| Crystal | Symmetry | Case | Method | Remark | Result |
|---|---|---|---|---|---|
| Ti2La3N6 | I4/mmm | - | r²SCAN | - | crystallographic density Dx 6.19 g/cm^3; energy above the lowest-energy combination of other phases -62 meV/atom; atomisation energy per atom 6.17 eV/atom; N(EF) 0.24 per eV per atom |
| Hf4MoIr3 | I4/mmm | (314) surface | r²SCAN | - | surface energy γ 2.45 J/m^2 |
| Cr2MnO8 | Pnnm | temperature: 300 | Boltzmann equation in r²SCAN+U | without scattering by spins | average lattice thermal conductivity at 300 K (r2SCAN+U) 5.98 W m-1 K-1; smallest principal value of the lattice thermal conductivity tensor at 300 K from the Boltzmann transport equation with r²SCAN+U 3.40 W m-1 K-1; r2SCAN+U Boltzmann-transport phonon thermal conductivity anisotropy factor (highest/lowest direction) at T = 300 K 2.56 |
| Ga3NiSc | Pnma | - | r²SCAN, from the optical spectrum | - | plasma frequency of the Drude term 3.60 eV |